Calculated properties

crystal, case, theory, Li–B interatomic distance (4 closest B neighbours) [Å], longitudinal force constant Φ_L(Li–B) for the 4 B atoms nearest to Li [eV/Å²], Li–P interatomic distance (6 closest P neighbours) [Å], longitudinal force constant Φ_L(Li–P) for the 6 P atoms nearest to Li [eV/Å²]
cubic BP, "Li interstitial defect (Li_i), in the q = +1 charge state", GGA-PBEsol, 2.01, 4.2, 2.31, 3.2